Simulation summary

Within HSE06 ΔSCF on r²SCAN+rVV10 geometries, a Si atom (in a molecule with no bond to the surface; bonded to N and 3 C) of intact adsorbed SiMe3(NMe2) on a-InGaZnO4 (6.9 OH/nm²) (surface concentration Γ = 0.86 nm⁻²) (remark: not checked against measurements; one small patch, and a learned potential made the glass; the surface is metastable, as it has a lower form) is found to have a Si 2p3/2 core-electron binding energy shift (ΔCEBE) from Si attached to N and 3 C in an isolated Me3SiNMe2 molecule of -0.43 eV.

the reaction TiCpCl3* + H* → TiCpCl2* + HCl* on Al-terminated Al3Ti(110) was studied in harmonic transition-state theory on optB88-vdW//rev-vdW-DF2 (remark: the same calculation in rev-vdW-DF2 missed its lab check on barriers; only an estimate, as no saddle converged), where its log10 of the forward rate constant in site⁻¹ s⁻¹ at 200 °C and unit coverages equals 2.6, its log10 of the forward rate constant in site⁻¹ s⁻¹ at 300 °C and unit coverages equals 4.3, its log10 of the forward rate constant in site⁻¹ s⁻¹ at 400 °C and unit coverages equals 5.5 and its log10 of the backward rate constant in site⁻¹ s⁻¹ at 300 °C and unit coverages equals 8.9.